RuO3(OH)* + H* → RuO3* + H2O* on RuAl(110) (Al/Ru termination) was studied in harmonic transition-state theory on optB88-vdW//rev-vdW-DF2 (remark: the same calculation in rev-vdW-DF2 missed its lab check on barriers; the saddle is only one stage's, and another may be higher; DFT didn't follow the whole path), where its log10(k_f/s⁻¹) at 200 °C, per site at unit coverages equals -2.6, its log10(k_f/s⁻¹) at 300 °C, per site at unit coverages equals 0.0, its log10(k_f/s⁻¹) at 400 °C, per site at unit coverages equals 1.8 and its lg(k_rev/s⁻¹) at 300 °C, site-normalised, unit coverages equals 6.6.